{"formula": "amorphous InGaZnO4 with a low mass density of 5.24 g cm⁻³", "case": "Ga atom (bonded to 4 O; 3.75 Å from the defect) at interstitial H (charge -1; as H on metal; nearest metals In at 1.9 Å, In at 2.1 Å, Ga at 3.1 Å, Ga at 3.1 Å and Zn at 3.4 Å)", "xc": "HSE06 on r2SCAN geometries", "remark": "such values missed their lab check; a learned potential made the glass; usually not the lowest form at this charge", "⁷¹Ga QCC (C_Q) [MHz]": -9.3}
{"formula": "excess Mo atom in non-crystalline Zr2Al2O7", "case": "+6 charge state, Fermi level at the middle of the gap, averaged over supercells using the most stable site in each", "xc": "r2SCAN+rVV10 on r2SCAN geometries", "remark": "not checked against measurements; a learned potential made the glass", "formation energy in the Mo-rich limit (bulk Mo reference) [eV]": 3.85, "E_sol vs. isolated Mo atom [eV]": -2.14}
{"formula": "free pair of neutral manganese and antimony atoms", "case": "lowest electronic state found, unrestricted calculation", "xc": "scalar-relativistic r2SCAN", "remark": "spin-contaminated, so the true ground state's may differ", "Nα − Nβ at R = 2.4 Å": 4}
{"formula": "reaction Rh(cod)(Cp)* + O* → Rh(cod)* + cyclo[CH(O)CHCHCHCH]* on Rh(111) precovered with 5.1 O per nm²", "case": "1.57 nm² cell, cod: 1,5-cyclooctadiene", "xc": "rev-vdW-DF2", "remark": "this method missed its lab check on clean surfaces' barriers; the path may rise further; only an estimate, as no saddle converged", "ETS − EIS, with the reactants adsorbed separately as the initial state [eV]": 1.19}